Simulation summary

Calculations on Zr_Li in rhombohedral LiNbO3 (space group No. 161) (best-case growth conditions for incorporation, μ_Zr = -4.13 eV and μ_Li = -2.02 eV with the elemental standard states as zero) with r²SCAN with HSE06 band edges (remark: not checked against measurements) yield a formation energy with Fermi level at valence band top (charge +3) of -10.92 eV and a formation energy with Fermi level in mid gap of -3.37 eV.

With r²SCAN with HSE06 band edges, we obtain for Cl_i in zincblende BP (space group No. 216) (optimal growth conditions for doping, Cl at -1.2 eV on a chemical-potential scale where the pure element is 0) (remark: a lower state may be missing; not checked against measurements) a formation energy with Fermi level at valence band top (charge +1) of 7.83 eV, a formation energy with Fermi level at valence band top (charge 0) of 9.21 eV and a formation energy with Fermi level in mid gap of 8.81 eV.

With r²SCAN with HSE06 band edges + a polaron self-interaction correction, we obtain for K_Zr in baddeleyite (O2Zr) (best-case growth conditions for incorporation, μ_K = -2.17 eV and μ_Zr = -9.04 eV with the elemental standard states as zero) (remark: not checked against measurements) a formation energy with Fermi level at valence band top (charge -2) of 8.50 eV.

With r²SCAN with HSE06 band edges, we obtain for Rh_Ga in monoclinic Ga2O3 (4i site, CN = 6 (O), d_avg = 2.00 Å, optimal growth limit for incorporation, with μ_Rh − μ_Rh(elemental) = 0 eV and μ_Ga − μ_Ga(elemental) = -2.92 eV) (remark: not checked against measurements) a formation energy with Fermi level at valence band top (charge +2) of -2.42 eV, a formation energy with Fermi level at valence band top (charge +1) of -1.67 eV, a formation energy with Fermi level at valence band top (charge 0) of 0.14 eV and a formation energy with Fermi level in mid gap of 0.14 eV.

Calculations on Fe_In in zincblende InP (space group No. 216) (best-case growth conditions for incorporation, μ_Fe = -0.25 eV and μ_In = 0 eV with the elemental standard states as zero) with r²SCAN+rVV10 with HSE06 band edges (remark: the defect may not keep this charge in a larger cell; not checked against measurements) yield a formation energy with Fermi level at valence band top (charge +1) of 2.24 eV.

Calculations on Al_i in alpha-N4Si3 (using elemental reference phases for the atomic chemical potentials) with HSE06 (remark: a lower state may be missing; not checked against measurements) yield a formation energy with Fermi level at valence band top (charge +3) of -3.31 eV, a formation energy with Fermi level at valence band top (charge +2) of -1.44 eV, a formation energy with Fermi level at valence band top (charge -2) of 12.96 eV and a formation energy with Fermi level at valence band top (charge -3) of 17.82 eV.

With r²SCAN with HSE06 band edges, we obtain for Si on Pb's site in Pb2ZrTiO6 (space group R3m) (on the 3a site with 9 O neighbours at a mean 2.77 Å, in the growth that favours it most, with chemical potentials relative to the elements of -4.39 eV for Si and 0 eV for Pb) (remark: not checked against measurements) a formation energy with Fermi level at valence band top (charge +2) of -1.33 eV, a formation energy with Fermi level at valence band top (charge +1) of 1.95 eV, a formation energy with Fermi level at valence band top (charge 0) of 4.29 eV and a formation energy with Fermi level in mid gap of 2.55 eV.

Calculations on interstitial C in α-GeSe (space group Pnma) (in the growth that favours it most, with chemical potentials relative to the elements of 0 eV for C) with r²SCAN+rVV10 with HSE06 band edges (remark: a lower state may be missing; an unsure finite-size correction; not checked against measurements) yield a formation energy with Fermi level at valence band top (charge +4) of 4.00 eV.

With HSE06, we obtain for C_i in anatase (O2Ti) (using elemental reference phases for the atomic chemical potentials) (remark: a lower state may be missing; not converged with the cell's size; not checked against measurements) a formation energy with Fermi level at valence band top (charge +3) of -6.16 eV.

With HSE06, we obtain for B_Sb in orthorhombic Sb2Se3 (space group No. 62) (Wyckoff 4c, CN = 6 (Se), d_avg = 2.95 Å, μi = μi(elemental phase)) (remark: a lower state may be missing; not checked against measurements) a formation energy with Fermi level at valence band top (charge -2) of 3.66 eV.

Calculations on W_In in monoclinic Al7InN8 (space group No. 8) (atomically ordered alloy, each species in equilibrium with its pure elemental phase) with HSE06 (remark: a hybrid suits this metal reservoir poorly; not checked against measurements) yield a formation energy with Fermi level at valence band top (charge -1) of 7.06 eV.

With HSE06, we obtain for Cr_i in monoclinic B4C (space group No. 8) (using elemental reference phases for the atomic chemical potentials) (remark: a lower state may be missing; a hybrid suits this metal reservoir poorly; not checked against measurements) a formation energy with Fermi level at valence band top (charge -1) of 7.94 eV and a formation energy with Fermi level at valence band top (charge -2) of 11.22 eV.

Calculations on P_Al in wurtzite AlN (best-case growth conditions for incorporation, μ_P = 0 eV and μ_Al = -2.23 eV with the elemental standard states as zero) with r²SCAN with HSE06 band edges (remark: not checked against measurements) yield a formation energy with Fermi level at valence band top (charge +2) of -4.35 eV, a formation energy with Fermi level at valence band top (charge +1) of 0.40 eV, a formation energy with Fermi level at valence band top (charge 0) of 3.77 eV, a formation energy with Fermi level at valence band top (charge -1) of 8.65 eV, a formation energy with Fermi level at valence band top (charge -2) of 13.32 eV and a formation energy with Fermi level in mid gap of 1.25 eV.

Calculations on Ta_i in c-BN (using elemental reference phases for the atomic chemical potentials) with HSE06 (remark: a lower state may be missing; the guest may have taken a host atom's site; a hybrid suits this metal reservoir poorly; not checked against measurements) yield a formation energy with Fermi level at valence band top (charge +4) of 11.79 eV.

With r²SCAN with HSE06 band edges, we obtain for Cr_i in rhombohedral AlF3 (optimal growth conditions for doping, Cr at 0 eV on a chemical-potential scale where the pure element is 0) (remark: a lower state may be missing; the guest may have taken a host atom's site; not checked against measurements) a formation energy with Fermi level at valence band top (charge -1) of 16.04 eV and a formation energy with Fermi level at valence band top (charge -2) of 26.55 eV.

With r²SCAN with HSE06 band edges, we obtain for Ta_Mg in rutile F2Mg (best-case growth conditions for incorporation, μ_Ta = 0 eV and μ_Mg = -3.07 eV with the elemental standard states as zero) (remark: an unsure finite-size correction; not checked against measurements) a formation energy with Fermi level at valence band top (charge +3) of -11.49 eV, a formation energy with Fermi level at valence band top (charge +2) of -8.54 eV and a formation energy with Fermi level in mid gap of 0.92 eV.

Calculations on interstitial H in wurtzite ZnO (space group P63mc) (in the growth that favours it most, with chemical potentials relative to the elements of -0.71 eV for H) with r²SCAN with HSE06 band edges (remark: not checked against measurements) yield a formation energy with Fermi level at valence band top (charge +1) of -0.87 eV and a formation energy with Fermi level in mid gap of 0.41 eV.

Calculations on interstitial Ta in GeSi3 (space group P-4m2) (an ordered alloy, in the growth that favours it most, with chemical potentials relative to the elements of -1.38 eV for Ta) with r²SCAN with HSE06 band edges (remark: a lower state may be missing; not checked against measurements) yield a formation energy with Fermi level at valence band top (charge +1) of 4.02 eV, a formation energy with Fermi level at valence band top (charge 0) of 4.53 eV, a formation energy with Fermi level at valence band top (charge -1) of 5.53 eV and a formation energy with Fermi level in mid gap of 4.48 eV.

Calculations on H_i in beta-MoSi2 (optimal growth conditions for doping, H at -0.71 eV on a chemical-potential scale where the pure element is 0) with r²SCAN with HSE06 band edges + a hydrogenic model with r²SCAN's band mass (remark: an unsure finite-size correction; not checked against measurements) yield a formation energy with Fermi level at valence band top (charge 0) of 2.83 eV.

Calculations on C on Te's site in rhombohedral Bi2Te3 (space group R-3m) (on the 6c site with 3 Bi + 2 Te neighbours at a mean 3.36 Å, in the growth that favours it most, with chemical potentials relative to the elements of 0 eV for C and -0.45 eV for Te) with r²SCAN+rVV10 with HSE06 band edges (remark: not checked against measurements) yield a formation energy with Fermi level at valence band top (charge -1) of 5.06 eV, a formation energy with Fermi level at valence band top (charge -2) of 5.48 eV and a formation energy with Fermi level in mid gap of 4.63 eV.

With r²SCAN with HSE06 band edges, we obtain for interstitial Pt in hexagonal La2O3 (space group P-3m1) (in the growth that favours it most, with chemical potentials relative to the elements of 0 eV for Pt) (remark: a lower state may be missing; an unsure finite-size correction; not checked against measurements) a formation energy with Fermi level at valence band top (charge +4) of -4.12 eV.

Calculations on Co_i in zincblende AlP (space group No. 216) (optimal growth conditions for doping, Co at -0.33 eV on a chemical-potential scale where the pure element is 0) with r²SCAN with HSE06 band edges (remark: a lower state may be missing; not checked against measurements) yield a formation energy with Fermi level at valence band top (charge +2) of 0.39 eV, a formation energy with Fermi level at valence band top (charge +1) of 0.48 eV, a formation energy with Fermi level at valence band top (charge 0) of 2.22 eV, a formation energy with Fermi level at valence band top (charge -1) of 4.26 eV and a formation energy with Fermi level in mid gap of 1.62 eV.

Calculations on interstitial Ni in wurtzite BeO (space group P63mc) (with the pure elements as reservoirs) with HSE06 (remark: a lower state may be missing; a hybrid suits this metal reservoir poorly; not checked against measurements) yield a formation energy with Fermi level at valence band top (charge -2) of 24.50 eV.

With r²SCAN+rVV10 with HSE06 band edges, we obtain for interstitial B in 3R-MoS2 (space group R3m) (in the growth that favours it most, with chemical potentials relative to the elements of -0.2 eV for B) (remark: a lower state may be missing; the defect may not keep this charge in a larger cell; an unsure finite-size correction; not checked against measurements) a formation energy with Fermi level at valence band top (charge +3) of 2.94 eV.